Computed values

According to rev-vdW-DF2, orthorhombic YThS4Br in Pmm2 has a density of 4.42 g/cm³ and an energy above competing phases of 62 meV/atom.